RPBE gives a Sn atom occupying an As lattice site in Li2MnCoAs2 (P-4m2, #115) (25% Sn substitution) (remark: doubtful) a density of states within about 0.4 eV of the Fermi level of 0.483 states/eV per atom, a spin polarisation near the Fermi level of 5.43 %, a net spin moment of the cell of 3.492 μB and a largest spin moment on one atom of 2.680 μB.
DFT (LDA) gives a neutral vacancy on the Zn sublattice (site 4 of 4) in ordered ZnS0.75Se0.25 (P3m1, #156) (cell size N_atoms = 32) (remark: doubtful: the moment doesn't fit the electron count, so bands are partly filled on this k-mesh) a net spin moment of the cell of 0.553 μB and a largest spin moment on one atom of 0.078 μB.